formula & space group & system & method & remark & result \\
\hline
Ta2AlC & P63/mmc & interstitial Re & PBEsol on r2SCAN geometries & not checked against measurements & solution energy (against bulk Re) 2.36 eV \\
monoclinic ZrO2 & P21/c & C on O's site next to Ge on Zr's site, charge -1, spin 1/2, on the O site with 4 Zr at a mean 2.21 Å, about C1 symmetry, nucleus: Zr with 6 O at 2.02 to 2.34 Å and 1 C at 2.32 Å, 2.32 Å from the atom with the most spin & r2SCAN on HSE06 geometries & this charge is never the stable one & quadrupole coupling eQVzz/h of ⁹¹Zr -34.9 MHz; net spin on the atom (in its Voronoi cell) 0.017 electrons \\
fluorinated monoclinic ZrO2(-111), with 18.0 F per nm² & - & reaction ZrBr* + F* + SiBr4(g) → ZrBr2* + SiFBr3(g) at a top Zr atom (originally bonded to 6 F; already out on the surface, 6.4 Å from its lattice site), in a rebuilt form of the surface, 1.33 nm² cell & r2SCAN+rVV10 & not checked against measurements; the surface has many rebuilt forms, and lower ones may exist; the surface is metastable, as it has a lower form & reaction energy of the ligand's uptake -0.31 eV \\
beta-Ga2O3 & C2/m & Li on Ga's site next to Si on Ga's site, charge +1, spin 1, on the Ga site with 4 O at a mean 1.84 Å and the Ga site with 4 O at a mean 1.84 Å, about C1 symmetry, nucleus: Ga with 6 O at 1.93 to 2.07 Å, 2.03 Å from the atom with the most spin & r2SCAN on HSE06 geometries & - & quadrupole coupling eQVzz/h of ⁶⁹Ga 12.5 MHz; net spin on the atom (in its Voronoi cell) -0.008 electrons \\
ZrCl$_4$* + H* → ZrCl$_3$* + HCl* step on Al-terminated ZrAl$_3$(110) with the D0₂₃ structure & - & - & optB88-vdW//rev-vdW-DF2 & the same calculation in rev-vdW-DF2 missed its lab check & activation barrier from the separately adsorbed reactants 2.55 eV \\
Ru & P63/mmc & cleavage through a sheet of Co on Ru sites in the (0001) plane, 15.79 Co per nm² or 1 per primitive cell of the plane, neutral cell, cut between atomic planes 2.13 Å apart & r²SCAN & not checked against measurements & change in the rigid work of separation per Co atom (from the pure crystal's) -0.39 eV; peak traction (in rigid separation) 32.6 GPa; relative change in the peak traction (from the pure crystal's) -15.6 % \\
monoclinic hafnium dioxide & - & vanadium on the Hf site, charge -2, spin 3/2, about C1 symmetry, nucleus: O with 3 Hf at 2.09 to 2.21 Å and 1 V at 2.28 Å, 2.28 Å from the atom with the most spin & r2SCAN on HSE06 geometries & in a test radical the isotropic part was over 25% off the all-electron value & isotropic ¹⁷O hyperfine coupling a -3.20 MHz; axial ¹⁷O hyperfine coupling b (A∥ = a + 2b) 0.60 MHz \\
low-density amorphous InGaZnO$_4$ (4.75 g/cm³) & - & O atom (neighbours Ga at 1.84 Å (which has 4 O), Zn at 1.94 Å (4 O), In at 2.12 Å (5 O)), defect-free, quenched sample 8, 1 eV broadening, energy scale calibrated to ZnO's measured peak & r2SCAN with a full core hole & such values missed their lab check; a learned potential made the glass & onset of the O K-edge absorption (where the cross-section reaches 0.25 Mb) 531.94 eV; centroid of the O K-edge absorption (over 528 to 548 eV) 538.58 eV; peak energy of the O K-edge absorption (1st of 2 peaks) 533.4 eV; peak energy of the O K-edge absorption (2nd of 2 peaks) 537.0 eV \\
the gas-phase ligand exchange RuH3F2 + SiH4 → RuH4F + SiH3F & - & - & ωB97M-V//ωB97X-D3(BJ) & not checked against measurements & reaction enthalpy at 298 K -126.0 kJ/mol; Gibbs energy of reaction at 100 °C and 1 bar -131.1 kJ/mol; Gibbs energy of reaction at 200 °C and 1 bar -132.5 kJ/mol; Gibbs energy of reaction at 300 °C and 1 bar -133.8 kJ/mol; Gibbs energy of reaction at 400 °C and 1 bar -135.2 kJ/mol \\
a-InGaZnO (In:Ga:Zn = 1:1:4) & - & Zn atom (bonded to 4 O; 3.78 Å from the defect) at an O vacancy holding two H (charge 0; as two H on metals; the missing O was bonded to 1 In, 1 Ga and 2 Zn; nearest metals Ga at 1.8 Å, Zn at 2.1 Å, In at 2.4 Å, Zn at 2.6 Å and Ga at 3.3 Å) & HSE06 on r2SCAN geometries & such values missed their lab check; a learned potential made the glass & quadrupole coupling C_Q of ⁶⁷Zn 16.1 MHz \\
a-InGaZnO (In:Ga:Zn = 10:1:1) & - & O atom (neighbours Ga at 2.03 Å (which has 5 O), In at 2.07 Å (4 O), In at 2.10 Å (5 O), In at 2.29 Å (6 O); 3.58 Å from the defect) at an O vacancy holding one H (charge 0; as H on metal; the missing O was bonded to 4 In; nearest metals In at 1.9 Å, In at 2.0 Å, In at 2.5 Å, In at 2.9 Å and In at 4.1 Å) & LAK on r2SCAN geometries & a learned potential made the glass; it may ionize in a larger cell; this form is never the stable one in HSE06 & net s spin on the atom (in its PAW sphere) 0.004 electrons; net p spin on the atom (in its PAW sphere) 0.046 electrons \\
(101) face of α-cristobalite (SiO$_2$) bearing 4.9 single silanols (≡Si–OH) per square nanometre & - & reaction O-H* + Ti(C5Me5)(OMe)3 → O-Ti(OMe)3* + C5Me5H (first ligand exchange), 1.63 nm² cell & HSE06-D3(BJ)//r2SCAN+rVV10 & not checked against measurements & adsorption energy before reaction (negative if bound) -1.39 eV; reaction energy (from the separated reactants to the separated products) -0.82 eV; reaction energy (from the separated reactants to the separated products, at the best site found) -0.87 eV; reaction energy (from the separated reactants to the adsorbed products, before desorption) -0.82 eV; desorption energy of the gaseous product -0.01 eV \\
hexagonal boron nitride & - & N$_{B}$-H$_{i}$ pair, at the measured lattice, charge -2, spin 1/2, about C1 symmetry, nucleus: N with 1 N at 1.35 Å and 2 B at 1.44 to 1.51 Å, 1.35 Å from the atom with the most spin & DD-PBE0 on HSE06 geometries & - & isotropic ¹⁴N hyperfine coupling a 44.2 MHz; axial ¹⁴N hyperfine coupling b (A∥ = a + 2b) 20.7 MHz; quadrupole coupling eQVzz/h of ¹⁴N 3.58 MHz; net spin on the atom (in its Voronoi cell) 0.345 electrons \\
a shorted capacitor of polar (Pca21) Hf0.5Zr0.5O2 (001) on Ti-ended TiN(111) and under Al(111) & - & 8 cation planes thick, ordered alloy, rock-salt TiN and fcc Al strained to fit the film, abrupt single-domain model, polarization counted from cubic fluorite & TASK on r2SCAN+rVV10 geometries & not checked against measurements; the top electrode is strained by up to 6.9%; an electrode reconstructed; such voltages were far off in lab checks, mostly with the wrong sign & built-in voltage (top electron barrier minus bottom, at zero displacement field) 0.93 V \\
tetragonal Ru$_2$Al$_3$ & I4/mmm, tetragonal & anti-site disordering, long-range order parameter 0.75, where 1 is ordered and 0 random, begun with parallel moments & GGA-PBEsol & relaxed without spin & mean size of an atom's magnetic moment 0.01 μB; largest size of an atom's magnetic moment 1.07 μB \\
amorphous ternary oxide containing indium and zinc in a mole ratio of 1 to 3 & - & O atom (neighbours Zn at 1.89 Å (which has 3 O), Zn at 1.95 Å (4 O), Zn at 1.97 Å (5 O), In at 2.14 Å (5 O); 2.17 Å from the defect) at an O vacancy (charge 0; the missing O was bonded to 1 In and 3 Zn; nearest metals In at 1.7 Å, Zn at 1.8 Å, Zn at 2.1 Å, Zn at 2.5 Å and In at 3.3 Å), 1 eV broadening, energy scale calibrated to ZnO's measured peak & r2SCAN with half a core hole & such values missed their lab check; a learned potential made the glass; it may ionize in a larger cell & onset of the O K-edge absorption (where the cross-section reaches 0.25 Mb) 531.40 eV; centroid of the O K-edge absorption (over 528 to 548 eV) 539.16 eV; peak energy of the O K-edge absorption (1st of 3 peaks) 535.0 eV; peak energy of the O K-edge absorption (2nd of 3 peaks) 536.6 eV; peak energy of the O K-edge absorption (3rd of 3 peaks) 542.8 eV \\
an N vacancy with added F near the interface of Si3N4 on the polar faces of GaN & - & 3.4 Å into the amorphous Si3N4 from interface 1, the Ga face, (0001), of GaN against Si3N4 & HISS & one site in one model; not checked against measurements & binding energy (positive if bound) relative to a free F atom (charge 0 before and after) 5.76 eV; binding energy (positive if bound) relative to a free F atom (Fermi level at the VBM of GaN) 7.59 eV; binding energy (positive if bound) relative to a free F atom (Fermi level at mid-gap of GaN) 5.56 eV; binding energy (positive if bound) relative to a free F atom (Fermi level at the CBM of GaN) 5.38 eV \\
AlF adsorbed on Al-terminated Ni2Al3(10-11) & - & - & rev-vdW-DF2 & - & zero-point energy change on adsorption 0.05 eV; net Bader charge on the adsorbate -0.16 e; work function change on adsorption (one adsorbate per 1.21 nm²) 0.84 eV; highest harmonic wavenumber of the adsorbate 775 cm-1 \\
CH$_3$OH* on CH$_2$CHCH$_2$-precovered Ir(111), 2.9 CH$_2$CHCH$_2$ nm⁻² & - & 1.03 nm² cell & r2SCAN+rVV10//rev-vdW-DF2 & the same calculation in rev-vdW-DF2 missed its lab check on clean surfaces & adsorption energy (negative if bound) -0.61 eV \\
α-aluminium oxide & - & C$_{O}$-Cu$_{i}$ pair, charge 0, spin 1/2, about C1 symmetry, nucleus: Al with 5 O at 1.84 to 2.12 Å, 1 C at 1.93 Å and 1 Cu at 2.21 Å, 2.21 Å from the atom with the most spin & HSE & the isotropic part lacks core polarization & isotropic ²⁷Al hyperfine coupling a 19.6 MHz; axial ²⁷Al hyperfine coupling b (A∥ = a + 2b) 3.54 MHz \\
HfAl$_2$O$_5$ (amorphous) & - & reaction Al-O + HCl → Al-Cl + H-O of one molecule with one Al-O bond, at one 1.8 Å bond picked for a low transition state and for a low product, with the attacked Al bonded to 4 O, and the leaving O to 3 Al at angles of 120° and 131° to the bond, before the molecule comes & r2SCAN+rVV10 & a learned potential made the glass & Bader charge of the attacked Al 2.50 e; Bader charge of the leaving O -1.67 e \\
wurtzite InN & P63mc & interstitial K & r2SCAN with HSE06 band edges & a lower state may be missing; this method missed its lab check & highest stable charge 1 e; lowest stable charge 0.00 e \\
RuCp2 adsorbed on amorphous Ta2O5 with 4.7 OH per nm² & - & coverage 0.79 per nm², intact & r2SCAN+rVV10 & one small patch, and a learned potential made the glass; the surface is metastable, as it has a lower form & shortest nonbonded distance from adsorbate Ru to surface H 2.57 Å; largest change in Ru-C bond length on adsorption 0.015 Å \\
gaseous COF2 & - & name: carbonyl fluoride & binary-encounter-Bethe (BEB) theory on G0W0 levels//ωB97X-D3(BJ) & not checked against measurements & total electron-impact ionization cross section at 15 eV 0.0507 Å²; total electron-impact ionization cross section at 20 eV 0.569 Å²; total electron-impact ionization cross section at 30 eV 2.08 Å²; total electron-impact ionization cross section at 50 eV 3.88 Å²; total electron-impact ionization cross section at 70 eV 4.68 Å²; total electron-impact ionization cross section at 100 eV 5.06 Å² \\